[r2SCAN] Al8CoY2 (P4/mmm): partial DOS of Y 4d states at EF per eV and Y atom = 0.42, partial DOS of Co 3d states at EF per eV and Co atom = 0.52, partial DOS of Al 3p states at EF per eV and Al atom = 0.19